K₂LiGaF₆ (Fm3̄m, #225), Tl_K, substituted fraction x = 1/6 by HISS -> calculated width of the largest electronic gap close to EF 7.018 eV, calculated HOMO-LUMO gap 7.018 eV
TaW₃S₈ (Imm2, #44), Cl_S (site 4 of 4), substituted fraction x = 1/16 by GFN1-xTB (tight binding) -> electronic density of states near the Fermi level (within about 0.4 eV) 0.284 states/eV per atom
AlGeO₃ (112̄0) (P3̄1m, #162), thickness t = 9.7 Å by DFT-LDA -> calculated direct band gap 2.394 eV
YPd₄P₂ (P4₂/mnm, #136), Yᵢ⁰, supercell of 28 atoms by r2SCAN meta-GGA -> largest atomic shift in the host crystal 1.382 angstrom
Y₂PdCuAl₄ (Amm2, #38) by TM -> electronic density of states near the Fermi level (within about 0.4 eV) 0.345 states/eV per atom
La₃Ir₇Cu₂ (C2/m, #12), Cu_La⁰ (20-fold site), supercell of 36 atoms by HSE06 hybrid DFT -> electronic density of states near the Fermi level (within about 0.4 eV) 0.530 states/eV per atom
Mg₆Y₂Zr (P6/mmm, #191), V_Mg⁰, relative to the pure elements, supercell of 27 atoms by MS-B86bl (remark: doubtful: it includes the strain energy of another functional's geometry) -> defect formation enthalpy ΔHf 1.3 eV
Hf₄Zr₂C₃O₂ (C2, #5) by r2SCAN meta-GGA -> mass density 10.88 g cm⁻³, mean nearest-neighbor separation 2.255 angstrom, unit-cell parameter a 5.670 angstrom, b-axis lattice constant 9.796 angstrom, c lattice constant 5.634 angstrom, β angle of the conventional unit cell 109.8 deg
dititanium carbide (Ti₂C), slab cut parallel to the (100) plane, ≈10 Å thick, Ti → Ta substitution at the outermost Ti sites by DFT (PBEsol) -> work function φ 3.6 eV
Li6P2Te7Se (Pm) by PET-OMat-S (machine-learned potential) -> average volume per atom 29 Å³/atom
LaPd₄Ag₂ (I4/mmm, #139), V_Ag⁰, supercell of 28 atoms by HSE06 hybrid DFT -> electronic density of states near the Fermi level (within about 0.4 eV) 0.303 states/eV per atom
In₅Ga₂As₇ (P1, #1), Ge_As (site 7 of 7), substituted fraction x = 1/14 by DFT (PBEsol) -> substitution energy E_sub 1.1 eV
wadsleyite (Mg2SiO4) (Imma), Pb substituting for Si, 1 in 8 by DFT-LDA (remark: doubtful: it includes the strain energy of another functional's geometry) -> substitution energy E_sub 7.3 eV
BaZn₂AlGe (100) (I4mm, #107), thickness t = 6.7 Å by MACE-MPA-0 (machine-learned potential) -> surface energy σ 0.7 J/m^2
ScAu, slab cut parallel to the (110) plane, ≈14 Å thick, Sc → Mn substitution at the outermost Sc sites by HSE06 hybrid DFT -> total magnetic moment per atom 0.8 Bohr magnetons per atom
Ag₂HgSnS₄ (Pmn2₁, #31), tin-site vanadium, substituted fraction x = 1/4 by r2SCAN+D3(BJ)-ATM -> net spin magnetic moment per cell 1 Bohr magnetons, largest local magnetic moment (spin contribution) 0.990 Bohr magnetons